HfZrO4 [Pc], La on Zr's site next to Sr on Hf's site, polar orthorhombic phase, Hf and Zr in alternate (001) planes, charge 0, spin 1/2, about C1 symmetry, nucleus: O with 2 Zr at 2.06 to 2.13 Å and 1 Hf at 2.15 Å, 2.75 Å from the atom with the most spin; r2SCAN on HSE06 geometries (remark: the defect's images may have set the spin's place; in a test radical the isotropic part was over 25% off the all-electron value); isotropic ¹⁷O hyperfine constant A_iso -5.74 MHz; ¹⁷O anisotropic hfi parameter (A∥ − a)/2 -5.83 MHz
alpha-Al2O3 [R-3c], Cd on Al's site, charge +1, spin 1, about C3 symmetry, nucleus: O with 3 Al at 1.84 to 1.96 Å and 1 Cd at 2.04 Å, 2.8 Å from the atom with the most spin, mean of 3 alike; DD-PBE0 on HSE06 geometries; isotropic ¹⁷O hyperfine constant A_iso -14.6 MHz; ¹⁷O anisotropic hfi parameter (A∥ − a)/2 -20.3 MHz; ¹⁷O CQ -5.04 MHz; spin density integrated over the atom's Voronoi cell 0.227 electrons